First-principles data

Compound, Space group, Functional, Remark, Highest phonon wavenumber at q = 0 (without LO–TO splitting) [cm^-1]
CsTmS2, "R-3m, #166", r²SCAN+rVV10, without LO-TO splitting, 287
beta-KSiH3, "Pnma, #62", r2SCAN, without LO-TO splitting, 2000